{"formula": "cubic InN", "xc": "DFT-HSE06", "calculated E_gap [eV]": 0.50, "expt.": "band gap = 0.61 eV (zincblende, direct)"}
{"formula": "Cs2LuGaO4", "sg": "I-4", "xc": "r2SCANh", "calculated E_gap [eV]": 4.81}
{"formula": "Al2S3", "sg": "Cmc21", "xc": "r2SCAN+rVV10", "calculated E_gap [eV]": 3.79, "expt.": "Al2S3 (α, P61): band gap = 4.1 eV (300 K)"}
{"formula": "ordered Hg0.75Cd1.25AsBr", "sg": "P2/m", "xc": "DFT-HSE06", "calculated E_gap [eV]": 1.58}